Calculations on the reaction HfCp2Me2 → Hf(C5H5)2Me* + Me* (HfCp2Me2 = bis(cyclopentadienyl)dimethylhafnium) on amorphous TiO2 with 4.1 OH per 100 Å² of surface (cell footprint 1.46 nm²) with r²SCAN+rVV10 (remark: one patch of a glass that a learned potential made) yield a Bader charge of the reacting Ti atom at the transition state of 2.29 e, a Bader charge of the reacting O atom at the transition state of -1.25 e, a Bader charge of the reacting Hf atom at the transition state of 2.21 e and a Bader charge of the reacting C atom at the transition state of -0.53 e. With r²SCAN+rVV10, we obtain for the reaction RuCp2 → C10H9Ru* + H* (by C-H scission, with further changes of bonds; RuCp2 = bis(cyclopentadienyl)ruthenium) on bare C54-TiSi2(001) (1.57 nm² cell) (remark: other bonds change too; the slab has a lower form) a Bader charge of the reacting Ti atom at the transition state of 1.42 e, a Bader charge of the reacting C atom at the transition state of -0.44 e and a Bader charge of the reacting H atom at the transition state of -0.16 e.